Calculated properties

Ag3Br4Cu (P-43m, #215) / PW91 (remark: doubtful: it includes the strain energy of another functional's geometry) / heat of formation: -0.41 eV atom⁻¹
ordered In0.5Ga0.5AlSeS2 (Pm, #6) / PET-OMat-S (machine-learned potential) / heat of formation: -0.74 eV atom⁻¹
ordered Hf0.5Zr1.5CSi (Pm, #6) / MACE-MPA-0 (machine-learned potential) / heat of formation: -0.40 eV atom⁻¹
GeNiPdSi (P21/m, #11) / SevenNet-0 (machine-learned potential) / heat of formation: -0.46 eV atom⁻¹
Ag3Li (P63/mmc, #194) / DFT-PBE (remark: doubtful: it includes the strain energy of another functional's geometry) / heat of formation: -0.13 eV atom⁻¹
S3SeSnTa (Pm, #6) / optB88-vdW / heat of formation: -0.82 eV atom⁻¹
Be2LaO5Sc (Cc, #9) / DFT-PBE (remark: doubtful: it includes the strain energy of another functional's geometry) / heat of formation: -3.15 eV atom⁻¹
Ge4Pb2SiTa (P-42m, #111) / DFT-PBE / heat of formation: 0.47 eV atom⁻¹
S5TeW3 (Cm, #8) / PET-MAD-S 1.6+D3(BJ) (machine-learned potential) / heat of formation: -0.85 eV atom⁻¹
MgNb2O5 (Cmcm, #63) / DFT-PBE (remark: doubtful: it includes the strain energy of another functional's geometry) / heat of formation: -2.51 eV atom⁻¹
ordered CuGa0.5Al0.5O2 (Pnnm, #58) / SevenNet-0 (machine-learned potential) / heat of formation: -1.73 eV atom⁻¹
Bi2MgO6Ti (R-3, #148) / DFT-PBEsol / heat of formation: -2.11 eV atom⁻¹
ordered TaWSe3.5Te0.5 (Cm, #8) / DFT (LDA) / heat of formation: -0.62 eV atom⁻¹
ordered Hg0.4Zn0.6S (R3m, #160) / DFT-PBEsol / heat of formation: -0.54 eV atom⁻¹
Se4SnTi (Pmn21, #31) / MACE-MPA-0 (machine-learned potential) (remark: doubtful: it includes the strain energy of another functional's geometry) / heat of formation: -0.68 eV atom⁻¹
HfSnS2Se2 (P2/m) / PET-OMAD-S+D3(BJ) (machine-learned potential) / heat of formation: -0.93 eV atom⁻¹
AlAs6Ga5 (C222, #21) / MACE-MPA-0+D3(BJ) (machine-learned potential) / heat of formation: -0.34 eV atom⁻¹
GeSe6Sn2 (C2/m, #12) / revTPSS (remark: doubtful: it includes the strain energy of another functional's geometry) / heat of formation: -0.34 eV atom⁻¹
chalcopyrite CuGaSe2 (I-42d) / DFT-PBE (remark: doubtful: it includes the strain energy of another functional's geometry) / heat of formation: -0.46 eV atom⁻¹ [lab value: formation enthalpy -316.6 kJ/mol]
ordered AuBr0.25Cl0.75 (Imm2, #44) / PBE+D3(BJ) / heat of formation: -0.19 eV atom⁻¹
SiVZr (P4/nmm, #129) / AM05 (remark: doubtful: it includes the strain energy of another functional's geometry) / heat of formation: -0.82 eV atom⁻¹
N2NbOSc (Cmmm, #65) / MACE-MPA-0+D3(BJ) (machine-learned potential) / heat of formation: -1.83 eV atom⁻¹
ordered Sn0.5Ge0.5STe0.5Se0.5, freestanding sheet / PET-MAD-S 1.6 (machine-learned potential) / heat of formation: -0.22 eV atom⁻¹
ordered ZnSn0.5Ge0.5O3 (R3, #146) / DFT-PBE / heat of formation: -1.52 eV atom⁻¹